Calculated properties

Sc2Ti2O7 in Fd-3m; r2SCAN meta-GGA; total magnetic moment per atom: 0.00 μB per atom
ordered Ba0.75Sr0.25Al2 in #25; r2SCAN meta-GGA; density: 3.70 g cm⁻³; cohesive energy of the solid: 3.34 eV/atom; electronic density of states at the Fermi level N(EF): 0.124 per eV per atom
MAX-phase Ti2GaC; r2SCAN meta-GGA; cell volume per atom: 13.6 Å³/atom
Ba5Ti3O10(O2) in #8; r²SCAN+rVV10; theoretical Eg^dir: 2.36 eV
RaPb2TeSe2 in #164; r2SCAN meta-GGA; total magnetic moment per atom: 0.00 μB per atom
BaMgGeO4 in P63, (10-11) surface; r2SCAN meta-GGA (remark: perhaps lowered by a distortion); γ_surf: 1.20 J m⁻²
Sm(HSeO3)(SeO3)·2H2O in #19; r²SCAN+rVV10; bulk elastic modulus: 36 GPa
NiIrO3 in #161; r2SCAN meta-GGA; formation energy per atom: -0.91 eV/atom
YMg5 (010) in #11; r2SCAN meta-GGA; work function Φ: 3.69 eV
Ni8O7 in #11; r2SCAN meta-GGA; formation energy per atom: -1.04 eV/atom
AlNbO3 (0001) in #187; r2SCAN meta-GGA; γ_surf: 1.77 J m⁻²
Hf2Sb in #12, neutral v(Hf); r2SCAN meta-GGA; change in net spin moment caused by a single vacancy: 0.00 Bohr magnetons